Simulation summary

1. α-Al2O3 (R-3c), Sn on Al's site, net spin 1 μB at charge 0 and 0 μB at charge -1: HISS (remark: one charge is never the lowest (negative U); such barriers missed their lab check, and real ones can be far lower) electron capture barrier Eb (classical, CCD, initial charge state q = 0) 0.24 eV, Marcus barrier for electron capture in charge state 0 0.25 eV
2. rutile TiO2 (P42/mnm), Ru on Ti's site, net spin 1 μB at charge +3 and 2 μB at charge +2: HSE06 (remark: depends on the cell's size; from an extrapolated curve; such barriers missed their lab check, and real ones can be far lower) electron capture barrier Eb (classical, CCD, initial charge state q = +3) 1.89 eV, Marcus barrier for electron capture in charge state +3 1.58 eV
3. monoclinic hafnium oxide (P2₁/c), N–Ti complex (Nᵢ–Ti(Hf)), net spin moment: 1 μB for charge -2, 0 μB for charge -3, metastable defect configuration for charge -2: HSE06 (remark: one charge is never the lowest (negative U); the same atoms are lower as another defect; such barriers missed their lab check, and real ones can be far lower) electron capture barrier Eb (classical, CCD, initial charge state q = -2) 0.42 eV, Marcus barrier for electron capture in charge state -2 0.19 eV
4. 4H-SiC (P63mc), B on C's site next to Mg on Si's site, on the hexagonal site of Si and the quasi-cubic site of C, net spin 2 μB at charge +1 and 1 μB at charge 0, in a metastable form at charge +1: HSE06 (remark: one charge is never the lowest (negative U); such barriers missed their lab check, and real ones can be far lower) classical hole trapping barrier from configuration-coordinate potential energy curves, defect charge 0 before capture 0.00 eV, Marcus barrier for hole capture in charge state 0 0.00 eV
5. aluminum nitride, vacancy–Si complex (V(N)–Si(Al)), M_tot = 0 μ_B at q = +2, M_tot = 1 μ_B at q = +1: HSE06 (remark: the pair isn't bound at some charges; from an extrapolated curve; such barriers missed their lab check, and real ones can be far lower) electron capture barrier Eb (classical, CCD, initial charge state q = +2) 0.64 eV
6. silicon, N–Ge complex (N(Si)–Ge(Si)), M_tot = 1 μ_B at q = 0, M_tot = 0 μ_B at q = -1: DD-r2SCAN (remark: such barriers missed their lab check, and real ones can be far lower) electron capture barrier Eb (classical, CCD, initial charge state q = 0) 0.01 eV, Marcus barrier for electron capture in charge state 0 0.00 eV, Marcus barrier for hole capture in charge state -1 0.38 eV
7. HZO (Pc), zirconium–oxygen divacancy (V(Zr)–V(O)), 2Hf+1Zr-coordinated O site (mean 2.11 Å), net spin polarization 1 μB in the +1 charge state and 0 μB in the 0 charge state, 0 state taken in its metastable configuration: HISS (remark: such barriers missed their lab check, and real ones can be far lower) electron capture barrier Eb (classical, CCD, initial charge state q = +1) 1.27 eV, Marcus barrier for electron capture in charge state +1 1.09 eV
8. zinc-blende GaAs (F-43m), Te on As's site next to a vacancy of Ga, net spin 2 μB at charge 0 and 1 μB at charge -1: r2SCAN (remark: the carrier changes its orbital on the way; depends on the cell's size; from an extrapolated curve; such barriers missed their lab check, and real ones can be far lower) classical hole trapping barrier from configuration-coordinate potential energy curves, defect charge -1 before capture 0.07 eV